the gas-phase reaction SiMe3Br → SiMe3 + Br
functional: a collision-limit estimate on CCSD(T)//PBE0-D3(BJ)
remark: not checked against measurements
log10 k$_{∞}$ (s⁻¹), upper bound, 200 °C: -29.3
log10 k$_{∞}$ (s⁻¹), upper bound, 300 °C: -21.3
log10 k$_{∞}$ (s⁻¹), upper bound, 400 °C: -15.6

gas-phase dissociative ionization e⁻ + Zr(CH2SiMe3)Cl3 → ZrCl3⁺ + CH2SiMe3 + 2 e⁻
functional: B2GP-PLYP-D3(BJ)//ωB97X-D3(BJ)
remark: not checked against measurements
E$_{th}$ (thermochemical, 0 K): 11.09 eV

gas-phase ion-pair formation e⁻ + GeMeBr3 → GeBr3⁻ + CH3⁺ + e⁻
functional: ωB97M-V//ωB97X-D3(BJ)
remark: not checked against measurements
E$_{th}$ (thermochemical, 0 K): 9.04 eV

amorphous InGaZnO4 of low density (5.24 g/cm³), Ga atom (bonded to 4 O; 2.06 Å from the defect) at an O vacancy holding one H (charge +1; as H on metal; the missing O was bonded to 2 Ga and 1 Zn; nearest metals Ga at 1.8 Å, Ga at 2.1 Å, Zn at 2.7 Å, In at 3.6 Å and In at 3.9 Å)
functional: HSE06 on r²SCAN geometries
remark: such values missed their lab check; a learned potential made the glass
NQCC C_Q for Ga-71: 50.0 MHz

amorphous Al2O3 with 7.2 OH per nm², reaction O-H* + Mo(PhEt)2 → O-Mo(PhEt)(PhEt·H)* (Mo(PhEt)2 = bis(ethylbenzene)molybdenum), 2.22 nm² cell, gas at 10 Pa
functional: transition-state theory on rev-vdW-DF2//r²SCAN+rVV10
remark: this method missed its lab check on sticking probabilities; a lower path may exist; one patch of a glass that a learned potential made; other bonds change too; the product can fall back, so it assumes a further step that takes 1 s; the slab has a lower form
base-10 logarithm of the per-site net rate in s⁻¹ at 150 °C, assuming no competing reactions: -8.6
base-10 logarithm of the per-site net rate in s⁻¹ at 250 °C, assuming no competing reactions: -10.0
base-10 logarithm of the per-site net rate in s⁻¹ at 350 °C, assuming no competing reactions: -11.0
base-10 logarithm of the per-site net rate in s⁻¹ at 450 °C, assuming no competing reactions: -11.7

inward diffusive transport of Si at the mixed Al–Sc termination of Al$_{3}$Sc(111), Si at 1.1 at./nm², from its strongest binding site on the surface to its strongest within 2.15 Å below it
functional: r²SCAN+rVV10 on rescaled rev-vdW-DF2 geometries
remark: not checked against measurements; the saddle leads to a state with a displaced host atom
energy barrier for the entire pathway, neglecting zero-point vibrational energy: 1.07 eV

cyclo-CCH(O)CH$_{2}$CH$_{2}$CCHCH$_{2}$CH_ads at the Ru(0001) surface
functional: r²SCAN+rVV10//rev-vdW-DF2
remark: the same calculation in rev-vdW-DF2 missed its lab check
energy of formation from H$_{2}$O(g), CH$_{4}$(g) and H$_{2}$(g): 8.00 eV

cubic HfN [Fm$\bar{3}$m], Ti dissolved, rich conditions defined by equilibrium with the elemental solids or by vacancy formation energies falling to zero, other intermetallic or compound phases disregarded
functional: optB86b-vdW on r²SCAN geometries
remark: the same calculation in r2SCAN missed its lab check
equilibrium activation energy for diffusion by the Hf vacancy mechanism, relative to its most stable site (Hf-rich limit): 5.84 eV
activation energy for Hf-vacancy-mediated diffusion at equilibrium under N-rich conditions, referenced to the most stable site: 4.18 eV